Computed values

Cd-doped 4H-SiC (P6₃mc, 1.3×10²¹ cm⁻³, 2.78% of C sites substituted), charge-neutral periodic doping, hexagonal site bonded to 4 silicon atoms, cell fixed to the undoped r2SCAN lattice, dopant site symmetry 3m, no spin-orbit interaction
functional: HSE06 on r²SCAN geometries
remark: not checked against measurements; another form is close in energy, and other methods may prefer it
calculated mean energy of the third-lowest minority-spin impurity band in the gap (above the valence band edge): 2.98 eV
calculated bottom of the third-lowest minority-spin impurity band in the gap (above the valence band edge): 2.90 eV
calculated top of the third-lowest minority-spin impurity band in the gap (above the valence band edge): 3.17 eV
filling of the third-lowest minority-spin impurity band in the gap: 0.0 %
share on Cd of the third-lowest minority-spin impurity band in the gap: 26 %
share on Cd's neighbors of the third-lowest minority-spin impurity band in the gap: 29 %